Calculated properties

SevenNet-l3i5 (machine-learned potential) gives hexagonal FeNiGe (P-62m) an enthalpy of formation of -0.21 eV per atom. vdW-DF-cx predicts that tetragonal CaYSe2 (P4/mmm) has an enthalpy of formation of -1.98 eV per atom. PET-OMat-S (machine-learned potential) predicts that tetragonal Ni3AuZn2 (P4/mmm) has an enthalpy of formation of -0.15 eV per atom. hybrid DFT (HSE06) gives rhombohedral Pt2Sn3 (R-3c) (remark: doubtful: it includes the strain energy of another functional's geometry) an enthalpy of formation of -0.54 eV per atom. MACE-MPA-0+D3(BJ) (machine-learned potential) predicts that monoclinic Bi3AsSe3 (P21/m) has an enthalpy of formation of -0.27 eV per atom. DFT (r2SCAN) gives orthorhombic Ag2SiSe3 (Cmc21) an enthalpy of formation of -0.32 eV per atom. AM05 gives HfZr2AlN (Cmcm) (remark: doubtful: it includes the strain energy of another functional's geometry) an enthalpy of formation of -1.03 eV per atom. r²SCAN+rVV10 predicts that monoclinic Al5As2Sb3 (Cm) (remark: doubtful: it includes the strain energy of another functional's geometry) has an enthalpy of formation of -0.35 eV per atom. SevenNet-l3i5 (machine-learned potential) gives tetragonal KHg4Bi3 (P4/mmm) an enthalpy of formation of -0.08 eV per atom. DFT (r2SCAN) gives Li2GeF6 (P42/mnm) an enthalpy of formation of -2.97 eV per atom. hybrid DFT (HSE06) predicts that CsCoF3 (P63/mmc) (remark: doubtful: the run may have ended in a false, metastable or unconverged electronic or spin state) has an enthalpy of formation of -2.66 eV per atom. SevenNet-l3i5 (machine-learned potential) gives tetragonal CoNi2Cu (I4/mmm) an enthalpy of formation of 0.06 eV per atom. BEEF-vdW gives monoclinic Ti2TaAl9 (C2/m) (remark: doubtful: it includes the strain energy of another functional's geometry) an enthalpy of formation of -0.39 eV per atom. PET-MAD-S 1.6 (machine-learned potential) gives Hf3S2SeTe3 (R3) (remark: doubtful: it includes the strain energy of another functional's geometry) an enthalpy of formation of -1.35 eV per atom. PET-OMAD-S (machine-learned potential) predicts that hexagonal Cu3P has an enthalpy of formation of -0.06 eV per atom. Experiment gives Cu3P (P63cm) a formation enthalpy of -36.2 kcal/mol (298 K). DFT (PBEsol) predicts that orthorhombic MnRe3Au4Ga8 (Fmm2) has an enthalpy of formation of 0.01 eV per atom. SCAN predicts that orthorhombic K3NbO2Se2 (Fmm2) (remark: doubtful: it includes the strain energy of another functional's geometry) has an enthalpy of formation of -1.90 eV per atom. DFT (LDA) gives tetragonal LaFeSi3 (I4mm) (remark: doubtful: it includes the strain energy of another functional's geometry) an enthalpy of formation of -0.70 eV per atom. PET-OMat-S+D3(BJ) (machine-learned potential) predicts that K5AuCl4 (C2/m) has an enthalpy of formation of -1.80 eV per atom. DFT (r2SCAN) gives tetragonal NaBaAgSnS4 (I-4) an enthalpy of formation of -1.18 eV per atom. hybrid DFT (HSE06) gives tetragonal Mg3PtPd2 (P4/mmm) (remark: doubtful: it includes the strain energy of another functional's geometry) an enthalpy of formation of -0.91 eV per atom. r²SCAN+rVV10 gives NbRu5Si4 (P4/mmm) (remark: doubtful: it includes the strain energy of another functional's geometry) an enthalpy of formation of -0.60 eV per atom. hybrid DFT (HSE06) gives AgAuAl2 (P-1) an enthalpy of formation of -0.23 eV per atom. mBEEF gives K2AuIBr4 (C2/m) (remark: doubtful: it includes the strain energy of another functional's geometry) an enthalpy of formation of -1.15 eV per atom.